Task: estimate the transition-state theory on HSE06-D3(BJ)//r2SCAN+rVV10 result for H2 adsorbed on a full inhibitor layer of butanoic acid (bound by nPrCOOH + NH2* → C4H7O2* + NH3; 4.3 per nm²) on amorphous Si3N4 with 4.3 NH2 and 4.3 NH per nm² (1.16 nm² cell, gas at 10 Pa) (remark: r2SCAN+rVV10 missed its lab check on layers' densities and losses; one patch of a glass that a learned potential made; the slab has a lower form).
Answer: log10 of the equilibrium fractional coverage by the intact molecule at 250 °C, ignoring reactions -7.3

Task: estimate the transition-state theory on r2SCAN+rVV10 result for tetrakis(dimethylamido)hafnium adsorbed on a full inhibitor layer of butylphosphonic acid (bound by BuPO3H2 + OH* → PC4H10O3* + H2O; 3.4 per nm²), less one molecule per cell, on OH-terminated amorphous SiO2 (4.1 OH nm⁻²) (at a gas pressure of 10 Pa, in a 1.45 nm² simulation cell) (remark: not checked against measurements; one patch of a glass that a learned potential made; the slab has a lower form; with estimated vibrations).
Answer: log10 of the equilibrium fractional coverage by the intact molecule at 250 °C, ignoring reactions -6.0

Q: What does transition-state theory on r2SCAN+rVV10 give for bis(diethylamino)silane adsorbed on a full inhibitor layer of aniline (bound by aniline → C6H6N* + ½ H2; 2.0 per nm²) on bare W(110) (1.48 nm² cell, gas at 10 Pa) (remark: not checked against measurements; with estimated vibrations)?
A: The log10 of the equilibrium fractional coverage by the intact molecule at 250 °C, ignoring reactions is 0.0.

Task: estimate the transition-state theory on rev-vdW-DF2//r2SCAN+rVV10 result for dicarbonyl(methylcyclopentadienyl)(nitrosyl)molybdenum adsorbed on a full inhibitor layer of (dimethylamino)trimethylsilane (bound by SiMe3(NMe2) + H* → SiC3H9* + C2H7N; 2.7 per nm²), less one molecule per cell, on amorphous Al2O3 with 7.2 OH per nm² (1.11 nm² cell, gas at 10 Pa) (remark: not checked against measurements; one patch of a glass that a learned potential made; the slab has a lower form; with estimated vibrations).
Answer: log10 of the equilibrium fractional coverage by the intact molecule at 250 °C, ignoring reactions -9.5

Task: estimate the transition-state theory on optB88-vdW//r2SCAN+rVV10 result for trimethylindium adsorbed on a full inhibitor layer of (dimethylamino)trimethylsilane (bound by SiMe3(NMe2) → SiC5H14N* + ½ H2; 2.0 per nm²) on clean molybdenum (110) surface (at a gas pressure of 10 Pa, in a 1.54 nm² simulation cell) (remark: not checked against measurements; with estimated vibrations).
Answer: log10 of the equilibrium fractional coverage by the intact molecule at 250 °C, ignoring reactions -8.0

Q: What does transition-state theory on rev-vdW-DF2//r2SCAN+rVV10 give for RuO4 adsorbed on a full inhibitor layer of 3-hexyne (bound by hexyne → C6H9* + ½ H2; 3.2 per nm²) on clean ruthenium (0001) surface (at a gas pressure of 10 Pa, in a 1.57 nm² simulation cell) (remark: not checked against measurements; the adsorbed precursor is ionized, so this holds only at about one per cell; with estimated vibrations)?
A: The log10 of the equilibrium fractional coverage by the intact molecule at 250 °C, ignoring reactions is -3.5.

Q: What does transition-state theory on rev-vdW-DF2//r2SCAN+rVV10 give for MoF6 adsorbed on a full inhibitor layer of aniline (bound by aniline → C6H6N* + ½ H2; 4.5 per nm²), less one molecule per cell, on bare TiN(100) (1.78 nm² cell, gas at 10 Pa) (remark: not checked against measurements; it binds more strongly between the inhibitors; the adsorbed precursor is ionized, so this holds only at about one per cell; with estimated vibrations)?
A: The log10 of the equilibrium fractional coverage by the intact molecule at 400 °C, ignoring reactions is -4.1.

Task: estimate the transition-state theory on HSE06-D3(BJ)//r2SCAN+rVV10 result for tetrakis(tert-butoxo)hafnium adsorbed on a full inhibitor layer of aniline (bound by aniline + OH* → C6H6N* + H2O; 4.2 per nm²), less one molecule per cell, on amorphous HfO2 with 6.7 OH per nm² (1.19 nm² cell, gas at 10 Pa) (remark: not checked against measurements; crowded by its periodic images; one patch of a glass that a learned potential made; with estimated vibrations).
Answer: log10 of the equilibrium fractional coverage by the intact molecule at 250 °C, ignoring reactions -6.3

Q: What does transition-state theory on r2SCAN+rVV10 give for (cyclopentadienyl)tris(dimethylamido)hafnium adsorbed on clean copper (111) surface (at a gas pressure of 10 Pa, in a 0.88 nm² simulation cell) (remark: crowded by its periodic images)?
A: The log10 of the equilibrium fractional coverage by the intact molecule at 250 °C, ignoring reactions is -4.8.